- In<sub>2</sub>Sc<sub>3</sub>YN<sub>6</sub> (space group P3m1, No. 156), neutral Sc on the In site (site 1 of 2), 48-atom supercell, referenced to the pure elements: DFT-r2SCAN defect formation enthalpy ΔH<sub>f</sub> -4.29 eV
- ZrTa3C4 (space group Pmmm), neutral Ta vacancy (site 1 of 2), 32-atom cell, from the pure elements: DFT-r2SCAN (remark: doubtful) defect formation enthalpy ΔH<sub>f</sub> 4.53 eV
- actinium oxybromide (space group P4/nmm, No. 129), neutral Br vacancy, 24-atom supercell, referenced to the pure elements: DFT (LDA) (remark: doubtful: it includes the strain energy of another functional's geometry) defect formation enthalpy ΔH<sub>f</sub> 4.53 eV
- MoTi<sub>7</sub>C<sub>4</sub> (space group R3m, No. 160), neutral C vacancy (next to 6 Ti), 24-atom supercell, referenced to the pure elements: DFT-HSE06 (remark: doubtful: it includes the strain energy of another functional's geometry) defect formation enthalpy ΔH<sub>f</sub> 3.15 eV
- Ru<sub>6</sub>ZrHf<sub>5</sub> (space group Cmmm, No. 65), neutral Zr on the Hf site (site 3 of 3), 36-atom supercell, referenced to the pure elements: DFT-PBEsol defect formation enthalpy ΔH<sub>f</sub> 0.25 eV
- In<sub>4</sub>As<sub>3</sub>Sb (space group P1, No. 1), neutral In vacancy (site 5 of 5), 32-atom supercell, referenced to the pure elements: DFT (LDA) (remark: doubtful: it includes the strain energy of another functional's geometry) defect formation enthalpy ΔH<sub>f</sub> 3.62 eV
- AlIn<sub>5</sub>PSb<sub>5</sub> (space group P1, No. 1), neutral O interstitial, 36-atom supercell, referenced to the pure elements: PBEsol+D3(BJ) (remark: doubtful: it includes the strain energy of another functional's geometry) defect formation enthalpy ΔH<sub>f</sub> -2.45 eV
- Mg<sub>4</sub>SrBa (space group F-43m, No. 216), neutral native Sr interstitial, 24-atom supercell, referenced to the pure elements: DFT-PBEsol defect formation enthalpy ΔH<sub>f</sub> 2.28 eV
- Ba<sub>6</sub>SSe<sub>3</sub>Te<sub>2</sub> (space group C2/m, No. 12), neutral native Ba interstitial, 36-atom supercell, referenced to the pure elements: DFT-HSE06 (remark: doubtful: it includes the strain energy of another functional's geometry) defect formation enthalpy ΔH<sub>f</sub> 2.80 eV
- Co<sub>2</sub>NbTe<sub>3</sub> (space group P2<sub>1</sub>/m, No. 11), neutral Co vacancy (9-fold site), 24-atom supercell, referenced to the pure elements: DFT (LDA) (remark: doubtful: it includes the strain energy of another functional's geometry) defect formation enthalpy ΔH<sub>f</sub> 0.55 eV
- AgPd<sub>2</sub>La<sub>3</sub> (space group R-3c, No. 167), neutral Ag on the Pd site, 24-atom supercell, referenced to the pure elements: PET-MAD-S 1.6 (machine-learned potential) defect formation enthalpy ΔH<sub>f</sub> 1.32 eV
- Zr<sub>8</sub>N<sub>7</sub> (space group C2/m, No. 12), neutral native N interstitial, 30-atom cell, Zr-rich growth conditions: r²SCAN+SOC (remark: doubtful: it includes the strain energy of another functional's geometry) defect formation enthalpy ΔH<sub>f</sub> 0.58 eV
- In<sub>6</sub>N<sub>5</sub>As (space group P31m, No. 157), neutral As on the In site (site 2 of 3), 36-atom supercell, referenced to the pure elements: MS-B86bl (remark: doubtful: it includes the strain energy of another functional's geometry) defect formation enthalpy ΔH<sub>f</sub> 1.65 eV
- TiFe4Zn (space group F-43m), neutral Fe-on-Zn antisite, 24-atom cell, from the pure elements: PET-OMat-S (machine-learned potential) defect formation enthalpy ΔH<sub>f</sub> 0.21 eV
- Zr4InSiC2 (space group P-6m2), neutral In vacancy, 32-atom cell, from the pure elements: DFT-HSE06 (remark: doubtful: it includes the strain energy of another functional's geometry) defect formation enthalpy ΔH<sub>f</sub> 3.00 eV
- CdHgSSe (space group Cm), neutral Se vacancy (next to 1 Cd and 3 Hg), 32-atom cell, from the pure elements: DFT-HSE06 (remark: doubtful: it includes the strain energy of another functional's geometry) defect formation enthalpy ΔH<sub>f</sub> 1.73 eV
- La2PTe (space group R-3m), neutral H interstitial, 28-atom cell, from the pure elements: DFT-HSE06 (remark: doubtful: it includes the strain energy of another functional's geometry) defect formation enthalpy ΔH<sub>f</sub> -0.13 eV
- InAgAuPd (space group P4<sub>2</sub>/mmc, No. 131), neutral Au on the In site, 32-atom supercell, referenced to the pure elements: DFT-r2SCAN defect formation enthalpy ΔH<sub>f</sub> 0.43 eV
- Ni<sub>3</sub>Pd<sub>4</sub>Co<sub>5</sub> (space group Cm, No. 8), neutral Ni vacancy (site 1 of 3), 36-atom supercell, referenced to the pure elements: DFT-PBEsol defect formation enthalpy ΔH<sub>f</sub> 1.79 eV
- Zn<sub>2</sub>Co<sub>2</sub>Ir<sub>2</sub>TiHf (space group P-4m2, No. 115), neutral Zn vacancy (site 1 of 2), 32-atom supercell, referenced to the pure elements: DFT-HSE06 (remark: doubtful: it includes the strain energy of another functional's geometry) defect formation enthalpy ΔH<sub>f</sub> 3.38 eV
- Sn<sub>2</sub>RhIrMg<sub>4</sub> (space group P-6m2, No. 187), neutral Sn vacancy (next to 3 Rh), 32-atom supercell, referenced to the pure elements: r²SCAN+SOC (remark: doubtful: it includes the strain energy of another functional's geometry) defect formation enthalpy ΔH<sub>f</sub> 2.95 eV
- Pd2AgZn (space group P4/mmm), neutral Ag vacancy, 32-atom cell, from the pure elements: PET-MAD-S 1.6 (machine-learned potential) defect formation enthalpy ΔH<sub>f</sub> 1.28 eV
- Zn<sub>3</sub>AuMg<sub>2</sub> (space group Fmmm, No. 69), neutral Mg vacancy (next to 4 Au, 2 Mg and 8 Zn), 36-atom supercell, referenced to the pure elements: DFT-r2SCAN (remark: doubtful) defect formation enthalpy ΔH<sub>f</sub> 1.43 eV
- Zn<sub>5</sub>MgS<sub>5</sub>Se (space group Cm, No. 8), neutral S vacancy (site 4 of 5), 36-atom supercell, referenced to the pure elements: r²SCAN+rVV10 (remark: doubtful: it includes the strain energy of another functional's geometry) defect formation enthalpy ΔH<sub>f</sub> 4.39 eV